Calculated properties

With r2SCAN+rVV10, we obtain for a free-standing (-111) film of 6 cation layers cut from monoclinic (P21/c) ZrO2 (with 2 H2O taken up on each face, doped with 2 N for O and 1 O vacancy per 44 Å² cell, dopants in the second cation layer) (remark: this method missed its lab check) a segregation energy relative to the middle of the film (negative if favorable) of -0.034 eV per N.
With r2SCAN+rVV10, we obtain for an m-Hf0.5Zr0.5O2 (-111) slab in vacuum (P21/c, 6 cation layers) (Hf and Zr in alternate planes, bare, doped with 1 N for O and 1 F for O per 44 Å² cell, dopants in the second cation layer) (remark: this method missed its lab check) a segregation energy relative to the middle of the film (negative if favorable) of -0.157 eV per N.
With r2SCAN+rVV10, we obtain for an unsupported ultrathin film of rutile-phase TiO2 (P42/mnm) consisting of 6 cation planes parallel to (110) (2×1 cell, bare, doped with 1 N for O and 1 F for O per 38 Å² cell, dopants in the outermost cation layer) (remark: this method missed its lab check) a segregation energy relative to the middle of the film (negative if favorable) of -0.435 eV per N.